Calculated properties

The (100) surface of yttrium aluminum nitride YAl3N4 in C2/m (slab thickness = 14.8 Å) was studied in HSE06@PBE, where its electron affinity equals 2.22 eV.
The (11-20) surface of InAlPSb in P3m1 (slab thickness = 6.5 Å) was studied in GGA-PBE, where its electron affinity equals 4.31 eV.
Within r²SCAN, the (010) surface of niobium vanadium oxide NbVO5 in Cm (slab thickness = 7.4 Å) is found to have an electron affinity of 4.96 eV.
Within GGA-PBE, a (0001) film of silicon nitride (around 7 angstroms thick, outermost nitrogen swapped out for phosphorus) is found to have an electron affinity of 4.32 eV.